Simulation summary

| crystal | functional | remark | result |
|---|---|---|---|
| isolated Pt adatom on Rh(111) at an A step (square microfacet) | transition-state theory on PBEsol | the same calculation in r2SCAN+rVV10 missed its lab check on barriers | hop frequency per pathway along the bottom of the step at 25 °C 3.3 s⁻¹; hop frequency per pathway along the bottom of the step at 100 °C 850 s⁻¹; hop frequency per pathway along the bottom of the step at 250 °C 470000 s⁻¹; hop frequency per pathway along the bottom of the step at 400 °C 1.6e+07 s⁻¹ |
| single Mn adatom at a triangular-microfacet step edge (B step) on the (0001) face of Mg | transition-state theory on r²SCAN+rVV10 | this method missed its lab check on barriers | hop frequency per pathway along the bottom of the step at 25 °C 2.5e+09 s⁻¹; hop frequency per pathway along the bottom of the step at 100 °C 9.4e+09 s⁻¹; hop frequency per pathway along the bottom of the step at 250 °C 4.3e+10 s⁻¹ |